DFT results

Compound; Symmetry; Method; Thallium electric field gradient (Vzz) [×10²¹ V/m²]; Asymmetry parameter η of the Tl EFG tensor; Gadolinium electric field gradient (Vzz) [×10²¹ V/m²]; Asymmetry parameter η of the Gd EFG tensor; Absolute value of eQV_zz/h at the gadolinium nucleus [MHz]; max. NQR freq. (Gd) [MHz]
TlGdSeS; R3m; r2SCAN+rVV10; -6.48; 0.01; 3.69; 0.04; 113; 56.7